Formula  Space group  Theory  Result
CaPtSn2  Cmcm  r2SCAN  Drude plasma frequency 4.57 eV; r.m.s. Fermi speed 8.00 ×10⁵ m/s; ρ0 × λ 19.7 ×10⁻¹⁶ Ω m²; ħω_p,min 4.35 eV; max. plasma freq. 4.93 eV; resistivity–mean free path product along the best axis 16.2 ×10⁻¹⁶ Ω m²
Pd₃AuSn₆  #166  r2SCAN  g(EF) 0.34 per eV per atom
Cs₂RbScF₆  #225  HSE06  theoretical minimum vertical gap between the valence and conduction bands 8.82 eV; theoretical band gap including spin-orbit coupling 8.81 eV
V12MnSn3  Pmmm  r2SCAN  vanadium 3d density of states at the Fermi energy per eV per vanadium atom 0.96; manganese 3d density of states at the Fermi energy per eV per manganese atom 0.46; tin 5s density of states at the Fermi energy per eV per tin atom 0.013; tin 5p density of states at the Fermi energy per eV per tin atom 0.10
Ti₂Rh₃Ge  #65  r2SCAN  average interband dielectric loss factor ε″ over the 800–2500 nm band 26
Cs₂NbSBr₅  #107  r²SCAN+rVV10  principal component of the electric field gradient at the cesium site -3.07 ×10²¹ V/m²; η of the EFG at Cs 0.38; Cs NQCC (absolute value) 0.255 MHz; Cs NQR frequency ν_NQR (highest line) 0.054 MHz; principal component of the electric field gradient at the niobium site -10.3 ×10²¹ V/m²; η of the EFG at Nb 0.00
Ti₃Se₃S  #176  r2SCAN  3d orbital population per Ti atom (occupied states) 2.9; EF-referenced center of mass of the occupied Ti 3d partial DOS -2.52 eV; 4p orbital population per Se atom (occupied states) 4.5; EF-referenced center of mass of the occupied Se 4p partial DOS -3.76 eV; 3p orbital population per S atom (occupied states) 4.6; EF-referenced center of mass of the occupied S 3p partial DOS -5.35 eV
VRhGa₂  #123  r2SCAN  Rh–Ga nearest-neighbor distance 2.59 Å; V–Ga nearest-neighbor distance 2.70 Å